First-principles data

r²SCAN predicts that Cu$_2$SnSe$_2$S in Cc (temperature: 300) (remark: without scattering by electrons) has a lattice thermal conductivity in its best direction at 300 K by the Boltzmann equation in r2SCAN of 3.96 W/(m K), a mean lattice thermal conductivity with one isotope of each element at 300 K by the Boltzmann equation in r2SCAN of 3.76 W/(m K), a lattice thermal conductivity along a at 300 K by the Boltzmann equation in r2SCAN of 3.89 W/(m K), a lattice thermal conductivity along b at 300 K by the Boltzmann equation in r2SCAN of 3.46 W/(m K) and a lattice thermal conductivity along c at 300 K by the Boltzmann equation in r2SCAN of 3.84 W/(m K).
r²SCAN predicts that ordoñezite (ZnSb$_2$O$_6$) has a lattice thermal conductivity in its best direction at 300 K by the Boltzmann equation in r2SCAN of 20.03 W/(m K).
r²SCAN+rVV10 gives AgGaSnS$_4$ in I$\bar{4}$ (temperature: 300) a lattice thermal conductivity in its best direction at 300 K by the Boltzmann equation in r2SCAN of 4.89 W/(m K), a mean lattice thermal conductivity with one isotope of each element at 300 K by the Boltzmann equation in r2SCAN of 3.81 W/(m K), a share of the heat-carrying phonons' scattering that is by four-phonon collisions at 300 K by the Boltzmann equation in r2SCAN of 19.8 %, a free path beyond which half of the heat is carried at 300 K by the Boltzmann equation in r2SCAN of 24.2 nm, a lattice thermal conductivity along a at 300 K by the Boltzmann equation in r2SCAN of 4.89 W/(m K) and a lattice thermal conductivity along b at 300 K by the Boltzmann equation in r2SCAN of 4.89 W/(m K).
r²SCAN predicts that MgS in F-43m has a lattice thermal conductivity in its best direction at 300 K by the Boltzmann equation in r2SCAN of 43.24 W/(m K).